Compound	Case	Functional	Remark	Result
aqueous Si–N cleavage of the SiF3-N(SiH3)2 cluster model of SiN_x with water as the reactant and NH3 as the promoter	microsolvated by 3 extra waters, 1 mol/L etchant, associative route, not the most favorable path found	ωB97M-V/C-PCM//B3LYP-D4	this method missed its lab check; ωB97M-V's Si-N barriers are far below those from measured etch rates	Gibbs free energy barrier at 25 °C (largest rise from the reactants or any preceding minimum) 56.2 kJ/mol
the aqueous oxidation of the Si-H bond of Si(SiH3)3-H (a cluster model of silicon) by HO2⁻	3 further explicit waters, etchant at 1 mol/L, multistep oxidation	ωB97M-V/C-PCM//B3LYP-D4	this method missed its lab check; probably too high, as this functional overestimates saddles with a long O-O bond	Gibbs free energy barrier at 25 °C (largest rise from the reactants or any preceding minimum) 84.9 kJ/mol; base-10 logarithm of the per-bond Eyring rate in s⁻¹ at 25 °C and an etchant concentration of 1 mol L⁻¹ -2.1
Si-N bond breaking by acid hydrolysis (H3O⁺ in water, Si3N4 cluster model Si(NHSiH3)2(OH)-NHSiH3)	extra explicit waters: 3, etchant: 1 M, mechanism: associative	ωB97M-V/C-PCM//B3LYP-D4	this method missed its lab check; ωB97M-V's Si-N barriers are far below those from measured etch rates	Gibbs free energy barrier at 25 °C (largest rise from the reactants or any preceding minimum) 42.9 kJ/mol; base-10 logarithm of the per-bond Eyring rate in s⁻¹ at 25 °C and an etchant concentration of 1 mol L⁻¹ 5.3
Si–O bond cleavage in Si(NH2)(OH)2-OSiH3 (silicon oxynitride cluster model) via acid hydrolysis with H3O⁺ in water	extra explicit waters: 3, etchant: 1 M, mechanism: associative	r2SCAN-D4/SMD//B3LYP-D4	this method missed its lab check; probably overstates the barrier, as another protonated group would leave first	Gibbs free energy barrier at 25 °C (largest rise from the reactants or any preceding minimum) 32.4 kJ/mol; base-10 logarithm of the per-bond Eyring rate in s⁻¹ at 25 °C and an etchant concentration of 1 mol L⁻¹ 7.1
the aqueous cleavage of the Si-O bond of Si(OSiH3)F2-OSiH3 (a cluster model of SiO2) by H2O2 (keeping its O-O bond)	3 further explicit waters, etchant at 1 mol/L, associative path	PBE0-D3(BJ)/SMD//B3LYP-D4	this method missed its lab check	Gibbs free energy barrier at 25 °C (largest rise from the reactants or any preceding minimum) 77.8 kJ/mol; base-10 logarithm of the per-bond Eyring rate in s⁻¹ at 25 °C and an etchant concentration of 1 mol L⁻¹ -0.8
the aqueous cleavage of the Ge-H bond of GeH(GeH3)(OH)-H (a cluster model of germanium) by OH⁻	3 further explicit waters, etchant at 1 mol/L, an alternative to the lowest path found, associative path	r2SCAN-D4/SMD//B3LYP-D4	this method missed its lab check; ωB97M-V's barriers for Ge and SiGe are far above those from measured etch rates	Gibbs free energy barrier at 25 °C (largest rise from the reactants or any preceding minimum) 95.9 kJ/mol
cleavage of the Si–N bond of the silicon nitride cluster model SiF3-NHSiH3 by NH3 in aqueous solution	extra explicit waters: 3, etchant: 1 M, mechanism: associative	ωB97M-V/C-PCM//B3LYP-D4	this method missed its lab check; ωB97M-V's Si-N barriers are far below those from measured etch rates	Gibbs free energy barrier at 25 °C (largest rise from the reactants or any preceding minimum) 49.7 kJ/mol; base-10 logarithm of the per-bond Eyring rate in s⁻¹ at 25 °C and an etchant concentration of 1 mol L⁻¹ 4.1
HF-mediated Zr–O bond scission in the ZrO2 model cluster Zr(OH)3-OZr(OH)3 in water	pathway with the entering group first bound to the metal, at 1 M etchant with 3 more explicit waters	LC-ωPBE-D3(BJ)/SMD//B3LYP-D4	this method missed its lab check; the metal has fewer neighbors than in many solids, so may react far more easily than its film; the metal may hold too few waters; ωB97M-V's barriers on metals are below measured ones; forms with a further bridge, which can be much lower, were left out	Gibbs free energy barrier at 25 °C (largest rise from the reactants or any preceding minimum) 54.1 kJ/mol; base-10 logarithm of the per-bond Eyring rate in s⁻¹ at 25 °C and an etchant concentration of 1 mol L⁻¹ 3.3
splitting of the B–O bond of B(OH)F-OSi(OH)3 (a molecular model of borosilicate glass) on reaction with H3PO4 in water	extra explicit waters: 3, etchant: 1 M, mechanism: associative	ωB97M-V/C-PCM//B3LYP-D4	this method missed its lab check	Gibbs free energy barrier at 25 °C (largest rise from the reactants or any preceding minimum) 50.7 kJ/mol; base-10 logarithm of the per-bond Eyring rate in s⁻¹ at 25 °C and an etchant concentration of 1 mol L⁻¹ 3.9
the aqueous cleavage of the Si-O bond of Si(OH)3-OSi(OH)3 (a cluster model of SiO2) by H3PO4	3 further explicit waters, etchant at 1 mol/L, associative path	PBE0-D3(BJ)/SMD//B3LYP-D4	this method missed its lab check	Gibbs free energy barrier at 25 °C (largest rise from the reactants or any preceding minimum) 72.1 kJ/mol; base-10 logarithm of the per-bond Eyring rate in s⁻¹ at 25 °C and an etchant concentration of 1 mol L⁻¹ 0.2
P-O cleavage in PO(OH)2-OPO(OH)2 (cluster model of PSG, etchant: OH⁻, solvent: water)	1 M etchant, 3 more waters treated explicitly, direct channel with no intermediate adduct, distinct from the lowest-lying path found	LC-ωPBE-D3(BJ)/SMD//B3LYP-D4	this method missed its lab check	Gibbs free energy barrier at 25 °C (largest rise from the reactants or any preceding minimum) 125.7 kJ/mol
aqueous cleavage of the Si-Si bond of Si(OSiH3)3-SiH3 (a cluster model of silicon under its native oxide) by HF	extra explicit waters: 3, etchant: 1 M, mechanism: associative	ωB97M-V/C-PCM//B3LYP-D4	this method missed its lab check	Gibbs free energy barrier at 25 °C (largest rise from the reactants or any preceding minimum) 116.4 kJ/mol; base-10 logarithm of the per-bond Eyring rate in s⁻¹ at 25 °C and an etchant concentration of 1 mol L⁻¹ -7.6
H2PO4⁻-assisted reaction Si(OH)2F-OSi(OH)3 + H2O (aq, Si-O cleavage, SiO2 cluster model)	extra explicit waters: 3, etchant: 1 M, mechanism: associative	r2SCAN-D4/SMD//B3LYP-D4	this method missed its lab check	Gibbs free energy barrier at 25 °C (largest rise from the reactants or any preceding minimum) 60.0 kJ/mol; base-10 logarithm of the per-bond Eyring rate in s⁻¹ at 25 °C and an etchant concentration of 1 mol L⁻¹ 2.3
cleavage of the Ge–Ge bond in GeH(OH)2-GeH3 (Ge cluster model) by HF in aqueous solution	1 M etchant, 3 more waters treated explicitly, direct channel with no intermediate adduct, distinct from the lowest-lying path found	ωB97M-V/SMD//B3LYP-D4	this method missed its lab check; ωB97M-V's barriers for Ge and SiGe are far above those from measured etch rates	Gibbs free energy barrier at 25 °C (largest rise from the reactants or any preceding minimum) 142.8 kJ/mol
Ge–N bond scission in Ge(OH)3-NH2 (oxidized Ge nitride surface cluster) by aqueous H2O2 with retention of the O–O bond	microsolvated by 3 extra waters, 1 mol/L etchant, associative route, not the most favorable path found	ωB97M-V/SMD//B3LYP-D4	this method missed its lab check	Gibbs free energy barrier at 25 °C (largest rise from the reactants or any preceding minimum) 54.7 kJ/mol
the aqueous cleavage of the Hf-N bond of Hf(NH2)3-NHHf(NH2)3 (a cluster model of a nitrogen-rich nitride of Hf) by H3PO4	3 further explicit waters, etchant at 1 mol/L, a path on which the metal first binds the new group	r2SCAN-D4/SMD//B3LYP-D4	this method missed its lab check; another path, with a much lower barrier, may be taken instead; the metal has fewer neighbors than in many solids, so may react far more easily than its film; the metal may hold too few waters; ωB97M-V's barriers on metals are below measured ones; forms with a further bridge, which can be much lower, were left out	Gibbs free energy barrier at 25 °C (largest rise from the reactants or any preceding minimum) 74.8 kJ/mol; base-10 logarithm of the per-bond Eyring rate in s⁻¹ at 25 °C and an etchant concentration of 1 mol L⁻¹ -0.3